Computed values

| crystal | functional | remark | result |
|---|---|---|---|
| TiCu2Al/CdTe(001) interface | r²SCAN with HSE06 band edges | this method failed its lab check | Schottky barrier height for electrons 0.43 eV; Schottky barrier height for holes 0.81 eV |
| cubic Rh2P(111) on top of orthorhombic GeSe(100) | r²SCAN+rVV10 with HSE06 band edges | this method failed a lab check: a barrier's change between two metals on one substrate | Schottky barrier height for electrons 0.75 eV; Schottky barrier height for holes 0.59 eV |
| TiRe/β-Ga2O3(010) interface | r²SCAN with HSE06 band edges | this method failed its lab check | Schottky barrier height for electrons 0.16 eV; Schottky barrier height for holes 4.03 eV |
| film of Cu(001) on rhombohedral trifluoride-structured AlF3(11−20) | r²SCAN+rVV10 with HSE06 band edges | - | Schottky barrier height for electrons 1.57 eV |